Simulation summary

Formula; Symmetry; Case; Functional; Remark; Result
In4Sn3Pb; I-42m, #121; -; PBEsol; -; density of electronic states g(E) within roughly 0.2 eV on either side of the Fermi level 0.523 states/eV per atom
B2CTe; P3m1, #156; -; rev-vdW-DF2; -; "density of electronic states g(E) within roughly 0.2 eV on either side of the Fermi level 0.233 states/eV per atom; avg. Fermi velocity v_F 6.124 10⁵ m/s"
NbSnSe4; -; sheet; WC; -; density of electronic states g(E) within roughly 0.2 eV on either side of the Fermi level 0.451 states/eV per atom
Pb2ZnSe3; P-3m1, #164; -; LDA; doubtful; density of electronic states g(E) within roughly 0.2 eV on either side of the Fermi level 0.032 states/eV per atom
CdPbP2; R3m; -; AM05; -; "density of electronic states g(E) within roughly 0.2 eV on either side of the Fermi level 0.191 states/eV per atom; avg. Fermi velocity v_F 3.894 10⁵ m/s"
ZrTiGe2Si2; C2, #5; -; rSCAN; -; density of electronic states g(E) within roughly 0.2 eV on either side of the Fermi level 0.337 states/eV per atom
PbSnCSe; R3m; on the lattice of PbSnCS; rev-vdW-DF2; doubtful; density of electronic states g(E) within roughly 0.2 eV on either side of the Fermi level 0.300 states/eV per atom
RuCoSi4; P4/mmm, #123; -; BLYP; -; density of electronic states g(E) within roughly 0.2 eV on either side of the Fermi level 0.421 states/eV per atom
Li6CSe; P-6m2, #187; -; AM05; -; density of electronic states g(E) within roughly 0.2 eV on either side of the Fermi level 0.108 states/eV per atom
CoNiGeSi; Pm, #6; -; MS2; -; density of electronic states g(E) within roughly 0.2 eV on either side of the Fermi level 0.310 states/eV per atom
InBNSb; R3m, #160; -; LDA; -; "density of electronic states g(E) within roughly 0.2 eV on either side of the Fermi level 0.128 states/eV per atom; modulus of rigidity (Hill average) 50.18 GPa; polycrystalline Young's modulus (Hill) 129.1 GPa; C11 185.5 GPa; C12 67.58 GPa; C13 42.14 GPa"
Ag4CuPdIn2; Pmm2, #25; -; r2SCAN; -; density of electronic states g(E) within roughly 0.2 eV on either side of the Fermi level 0.302 states/eV per atom